DFT results

We ran r2SCAN+rVV10 on the reaction Hf-O + H2S → Hf-SH + H-O of one molecule with one Hf-O bond in amorphous HfSiO4 network (at one 2.02 Å bond picked as typical, with the attacked Hf bonded to 6 O, and the leaving O to 3 Hf at angles of 113° and 147° to the bond, with the molecule beside it, before it reacts) (remark: a learned potential made the glass; other bonds change too) and found that its Hf···O separation of the attacked centre and the leaving atom is 2.02 Å, its Hf···S separation of the attacked centre and the guest molecule's S is 4.39 Å, its distance d(S–H) between the molecule's S and the H being transferred is 1.34 Å and its internuclear distance r from the migrating H to the leaving-group O is 2.96 Å.